At the rev-vdW-DF2 level, the step in which adsorbed Ir(CH₂CHCH₂)(CO)₃ and adsorbed O react to give adsorbed Ir(CH₂CHCH₂)(CO)₂ and adsorbed CO₂ on Ir(100) (remark: this method puts whole depositions too far uphill) shows a reaction energy (each species adsorbed separately) of 0.46 eV.
At the r2SCAN+rVV10//rev-vdW-DF2 level, H₂O* → OH* + H* on Cp-precovered Rh(211) (1.7 Cp/nm²) (1.78 nm² cell) (remark: not checked against measurements; the search may have missed a lower arrangement of the layer; the slab's lower magnetic state isn't used) shows a reaction energy (each species adsorbed separately) of -0.61 eV.